DFT results

r2SCAN-D4//ωB97X-D3(BJ) run on gas-phase dissociative electron attachment e⁻ + AlMe2(NiPr2) → AlMe(NiPr2) + CH3⁻ (remark: not checked against measurements) finished: thermochemical threshold energy at 0 K = 3.38 eV
ωB97M-V//ωB97X-D3(BJ) run on reaction SiFCl2I(g) + e⁻ → SiCl2I⁻(g) + F(g) (remark: not checked against measurements) finished: thermochemical threshold energy at 0 K = 3.31 eV
B2GP-PLYP-D3(BJ)//ωB97X-D3(BJ) run on the gas-phase dissociative electron attachment e⁻ + Ta(NtBu)F2 → Ta(NtBu)F + F⁻ (remark: not checked against measurements) finished: thermochemical threshold energy at 0 K = 3.27 eV
CCSD(T)//ωB97X-D3(BJ) run on the gas-phase dissociative electron attachment e⁻ + Zr(NMe2)(OH)2 → Zr(OH)2⁻ + NMe2 (remark: not checked against measurements) finished: thermochemical threshold energy at 0 K = 3.44 eV
CCSD(T)//ωB97X-D3(BJ) run on NH2⁻ formation from SnCl(NH2)3 by gas-phase DEA with loss of neutral SnCl(NH2)2 (remark: not checked against measurements) finished: thermochemical threshold energy at 0 K = 2.44 eV
CCSD(T)//ωB97X-D3(BJ) run on the gas-phase dissociative electron attachment e⁻ + Sn(O2CH) → Sn⁻ + O2CH (remark: not checked against measurements) finished: thermochemical threshold energy at 0 K = 2.97 eV
r2SCAN-D4//ωB97X-D3(BJ) run on gas-phase ion-pair formation e⁻ + SiH2(tBu) → SiH2⁻ + tBu⁺ + e⁻ (remark: not checked against measurements) finished: thermochemical threshold energy at 0 K = 7.82 eV
PBE0-D3(BJ)//ωB97X-D3(BJ) run on gas-phase dissociative ionization e⁻ + Mo(iPr)F5 → Mo(iPr)F4⁺ (as loosely held pieces) + F + 2 e⁻ (remark: not checked against measurements; a ground state's spin is unsure; DFT may falsely share the charge between the ion's pieces) finished: thermochemical threshold energy at 0 K = 11.90 eV
r2SCAN-D4//ωB97X-D3(BJ) run on gas-phase dissociative electron attachment e⁻ + SH(NMe2) → SH⁻ + NMe2 (remark: not checked against measurements) finished: thermochemical threshold energy at 0 K = 0.06 eV
PBE0-D3(BJ)//ωB97X-D3(BJ) run on SnHBr + H⁺ + 2e⁻ channel in the electron ionization of gas-phase SnH2Br (remark: not checked against measurements) finished: thermochemical threshold energy at 0 K = 15.22 eV
B2GP-PLYP-D3(BJ)//ωB97X-D3(BJ) run on gas-phase dissociative electron attachment e⁻ + Mo(CO)(PMe3) → Mo(PMe3)⁻ + CO (remark: not checked against measurements; spin-contaminated; an electronic state is unsure) finished: thermochemical threshold energy at 0 K = 1.94 eV
PBE0-D3(BJ)//ωB97X-D3(BJ) run on SiH2CH2 + H⁻ channel of DEA to gaseous CH2SiH3, parent molecule: silylmethyl radical (remark: not checked against measurements) finished: thermochemical threshold energy at 0 K = 1.84 eV
CCSD(T)//ωB97X-D3(BJ) run on gas-phase dissociative electron attachment e⁻ + Ti(NH2)(NMe2) → Ti(NH2) + NMe2⁻ (remark: not checked against measurements; a structure keeps a stray imaginary mode) finished: thermochemical threshold energy at 0 K = 3.30 eV
r2SCAN-D4//ωB97X-D3(BJ) run on the gas-phase dissociative electron attachment e⁻ + SnI → Sn⁻ + I (remark: not checked against measurements) finished: thermochemical threshold energy at 0 K = 1.50 eV
CCSD(T)//ωB97X-D3(BJ) run on I⁻ formation from gaseous SiF2ClI by electron-induced ion-pair dissociation, leaving SiF2Cl⁺ (remark: not checked against measurements) finished: thermochemical threshold energy at 0 K = 8.85 eV
ωB97M-V//ωB97X-D3(BJ) run on the gas-phase ion-pair formation e⁻ + TiCl4(NCMe) → TiCl3(NCMe)⁺ + Cl⁻ + e⁻, NCMe: acetonitrile (remark: not checked against measurements) finished: thermochemical threshold energy at 0 K = 6.59 eV
PBE0-D3(BJ)//ωB97X-D3(BJ) run on the gas-phase dissociative ionization e⁻ + TiCl3Br → TiCl3⁺ + Br + 2 e⁻ (remark: not checked against measurements) finished: thermochemical threshold energy at 0 K = 12.12 eV
ωB97M-V//ωB97X-D3(BJ) run on the gas-phase dissociative electron attachment e⁻ + InH3 → InH2⁻ + H (remark: not checked against measurements) finished: thermochemical threshold energy at 0 K = 1.71 eV
PBE0-D3(BJ)//ωB97X-D3(BJ) run on the gas-phase dissociative electron attachment e⁻ + Sn(OH)(dmap) → Sn(dmap)⁻ (rearranged) + OH, dmap: 1-dimethylamino-2-propoxo (remark: not checked against measurements) finished: thermochemical threshold energy at 0 K = 3.64 eV
B2GP-PLYP-D3(BJ)//ωB97X-D3(BJ) run on the gas-phase dissociative ionization e⁻ + TaH4 → TaH3 + H⁺ + 2 e⁻ (remark: not checked against measurements) finished: thermochemical threshold energy at 0 K = 16.55 eV
r2SCAN-D4//ωB97X-D3(BJ) run on gas-phase dissociative electron attachment e⁻ + BHMe → BMe + H⁻ (remark: not checked against measurements) finished: thermochemical threshold energy at 0 K = 2.80 eV
B2GP-PLYP-D3(BJ)//ωB97X-D3(BJ) run on gas-phase dissociative ionization e⁻ + Cu(acac)(PF3) → Cu(PF3)⁺ + acac + 2 e⁻, acac: acetylacetonato (remark: not checked against measurements) finished: thermochemical threshold energy at 0 K = 11.20 eV
ωB97M-V//ωB97X-D3(BJ) run on gas-phase ion-pair formation e⁻ + Zr(NEtMe)4 → Zr(NEtMe)3⁺ (rearranged) + NEtMe⁻ + e⁻ (remark: not checked against measurements) finished: thermochemical threshold energy at 0 K = 8.02 eV
ωB97M-V//ωB97X-D3(BJ) run on the gas-phase ion-pair formation e⁻ + Sc(NH2)2 → Sc(NH2)⁺ + NH2⁻ + e⁻ (remark: not checked against measurements; unsure, as CCSD(T) disagrees) finished: thermochemical threshold energy at 0 K = 9.18 eV
CCSD(T)//ωB97X-D3(BJ) run on gas-phase dissociative electron attachment e⁻ + GaMe2(SMe) → GaMe(SMe)⁻ + CH3 (remark: not checked against measurements) finished: thermochemical threshold energy at 0 K = 1.54 eV
PBE0-D3(BJ)//ωB97X-D3(BJ) run on gas-phase dissociative electron attachment e⁻ + ZrCp(NMe2)3 → ZrCp(NMe2)2⁻ + NMe2 (remark: not checked against measurements; a ground state's spin is unsure) finished: thermochemical threshold energy at 0 K = 3.41 eV
B2GP-PLYP-D3(BJ)//ωB97X-D3(BJ) run on the gas-phase dissociative electron attachment e⁻ + SiH2(NCMe) → SiH(NCMe) + H⁻, NCMe: acetonitrile (remark: not checked against measurements) finished: thermochemical threshold energy at 0 K = 2.56 eV
PBE0-D3(BJ)//ωB97X-D3(BJ) run on the gas-phase dissociative ionization e⁻ + RuCp(SiH3)(CO) → RuCp(SiH3) + CO⁺ + 2 e⁻ (remark: not checked against measurements) finished: thermochemical threshold energy at 0 K = 16.95 eV
ωB97M-V//ωB97X-D3(BJ) run on gas-phase electron-impact dissociative ionization e + SbHBr → SbBr⁺ + H + 2e (remark: not checked against measurements) finished: thermochemical threshold energy at 0 K = 10.73 eV
B2GP-PLYP-D3(BJ)//ωB97X-D3(BJ) run on gas-phase dissociative ionization e⁻ + CoCl2(NCMe) → CoCl(NCMe) + Cl⁺ + 2 e⁻, NCMe: acetonitrile (remark: not checked against measurements) finished: thermochemical threshold energy at 0 K = 16.06 eV
B2GP-PLYP-D3(BJ)//ωB97X-D3(BJ) run on gas-phase dissociative ionization e⁻ + Si2Me6 → SiMe2(SiMe3) + CH3⁺ + 2 e⁻ (remark: not checked against measurements) finished: thermochemical threshold energy at 0 K = 13.43 eV
r2SCAN-D4//ωB97X-D3(BJ) run on gas-phase ion-pair formation e⁻ + Hf(OMe)4 → Hf(OMe)3⁺ + OCH3⁻ + e⁻ (remark: not checked against measurements) finished: thermochemical threshold energy at 0 K = 9.45 eV